Computed values

a 4-atom Ru cluster on α-cristobalite SiO2(101) with 4.9 Si-CH3 per nm² by r2SCAN+rVV10 (remark: this method missed its lab check; reactions weren't searched for, so a lower one may exist) -> energy of the configuration with broken surface bonds relative to the lowest-energy intact one -0.57 eV
4-atom W cluster on TiN(111), with a full layer of O in the places of the next N, and H on one O in three by r2SCAN+rVV10 (remark: an idealized termination; this method missed its lab check; reactions weren't searched for, so a lower one may exist) -> energy of the configuration with broken surface bonds relative to the lowest-energy intact one -3.17 eV
Ti2 cluster on defective freestanding 1L-MoS2, with 1 of every 16 top-face S atoms missing by r2SCAN+rVV10 (remark: this method missed its lab check; reactions weren't searched for, so a lower one may exist) -> energy of the configuration with broken surface bonds relative to the lowest-energy intact one -0.69 eV
4-atom Mo cluster on clean Si(100), p(2×2) asymmetric-dimer reconstruction by r2SCAN+rVV10 (remark: this method missed its lab check; reactions weren't searched for, so a lower one may exist) -> energy of the configuration with broken surface bonds relative to the lowest-energy intact one -0.07 eV
6-atom Mo cluster on hydroxylated monoclinic HfO2(-111), with 2.3 terminal OH and 2.3 bridging OH per nm² by r2SCAN+rVV10 (remark: this method missed its lab check; reactions weren't searched for, so a lower one may exist) -> energy of the configuration with broken surface bonds relative to the lowest-energy intact one -1.05 eV
a 4-atom Mo cluster on Al(111) by r2SCAN+rVV10 (remark: this method missed its lab check; reactions weren't searched for, so a lower one may exist) -> energy of the configuration with broken surface bonds relative to the lowest-energy intact one -3.39 eV
Re_3/ML-WSe2 (ML = monolayer) by r2SCAN+rVV10 (remark: this method missed its lab check; reactions weren't searched for, so a lower one may exist) -> energy of the configuration with broken surface bonds relative to the lowest-energy intact one -3.11 eV
cluster of 2 Cu atoms on the bare InP(110) surface by r2SCAN+rVV10 (remark: this method missed its lab check; reactions weren't searched for, so a lower one may exist) -> energy of the configuration with broken surface bonds relative to the lowest-energy intact one -0.50 eV
a 5-atom W cluster on hydroxylated α-Al2O3(0001), with 15.3 bridging OH per nm² by r2SCAN+rVV10 (remark: this method missed its lab check; reactions weren't searched for, so a lower one may exist) -> energy of the configuration with broken surface bonds relative to the lowest-energy intact one -1.98 eV
a 4-atom Ru cluster on bare β-Mo2N(001) by PBEsol (remark: the same calculation in r2SCAN+rVV10 missed its lab check; reactions weren't searched for, so a lower one may exist) -> energy of the configuration with broken surface bonds relative to the lowest-energy intact one -1.06 eV
cluster of 4 Ti atoms on the bare TiC(100) surface by r2SCAN+rVV10 (remark: this method missed its lab check; reactions weren't searched for, so a lower one may exist) -> energy of the configuration with broken surface bonds relative to the lowest-energy intact one -0.40 eV
6-atom Cu cluster on β-Si3N4(0001) with 6.0 Si-H and 6.0 NH per nm² by r2SCAN+rVV10 (remark: this method missed its lab check; reactions weren't searched for, so a lower one may exist) -> energy of the configuration with broken surface bonds relative to the lowest-energy intact one -0.44 eV
a 5-atom Ir cluster on bare wurtzite ZnO(10-10) by r2SCAN+rVV10 (remark: this method missed its lab check; reactions weren't searched for, so a lower one may exist) -> energy of the configuration with broken surface bonds relative to the lowest-energy intact one -0.95 eV
Rh_6/1T-PtSe2 (monolayer) by r2SCAN+rVV10 (remark: this method missed its lab check; reactions weren't searched for, so a lower one may exist) -> energy of the configuration with broken surface bonds relative to the lowest-energy intact one -4.39 eV
Cu_n cluster (n = 5) on a 4H-SiC(0001) slab with all top Si atoms singly H-terminated by r2SCAN+rVV10 (remark: this method missed its lab check; reactions weren't searched for, so a lower one may exist) -> energy of the configuration with broken surface bonds relative to the lowest-energy intact one -1.38 eV
a 4-atom Mo cluster on Co(0001) by RPBE (remark: the same calculation in r2SCAN+rVV10 missed its lab check; reactions weren't searched for, so a lower one may exist) -> energy of the configuration with broken surface bonds relative to the lowest-energy intact one 0.05 eV
cluster of 2 Pt atoms on the clean (100) surface of distorted cubic TaN by PBEsol (remark: a soft, vacancy-free slab, unlike the real crystal; the same calculation in r2SCAN+rVV10 missed its lab check; reactions weren't searched for, so a lower one may exist) -> energy of the configuration with broken surface bonds relative to the lowest-energy intact one -0.21 eV
5-atom Au cluster on clean Ge(100), p(2×2) asymmetric-dimer reconstruction by r2SCAN+rVV10 (remark: this method missed its lab check; reactions weren't searched for, so a lower one may exist) -> energy of the configuration with broken surface bonds relative to the lowest-energy intact one -0.58 eV
a 5-atom W cluster on bare CoSi2(111), ending in a Si-Co-Si trilayer by r2SCAN+rVV10 (remark: this method missed its lab check; reactions weren't searched for, so a lower one may exist) -> energy of the configuration with broken surface bonds relative to the lowest-energy intact one -0.19 eV
W_6/α-MoO3(010) (clean surface) by r2SCAN+rVV10 (remark: this method missed its lab check; reactions weren't searched for, so a lower one may exist) -> energy of the configuration with broken surface bonds relative to the lowest-energy intact one -3.94 eV
Mo_6/ML-MoSe2 (ML = monolayer) by r2SCAN+rVV10 (remark: this method missed its lab check; reactions weren't searched for, so a lower one may exist) -> energy of the configuration with broken surface bonds relative to the lowest-energy intact one -2.60 eV
Al_3 supported on the 0.25 ML (2×2) phase of hcp-bound O on Ru(0001) by r2SCAN+rVV10 (remark: the slab's magnetism may be an artefact; this method missed its lab check; reactions weren't searched for, so a lower one may exist) -> energy of the configuration with broken surface bonds relative to the lowest-energy intact one -2.40 eV
Cu_3 cluster on H-terminated Si0.5Ge0.5(100)-(2×1) (one H per dimer atom) by r2SCAN+rVV10 (remark: this method missed its lab check; reactions weren't searched for, so a lower one may exist) -> energy of the configuration with broken surface bonds relative to the lowest-energy intact one -0.84 eV
W_3/1T-HfS2 (monolayer) by r2SCAN+rVV10 (remark: this method missed its lab check; reactions weren't searched for, so a lower one may exist) -> energy of the configuration with broken surface bonds relative to the lowest-energy intact one -3.16 eV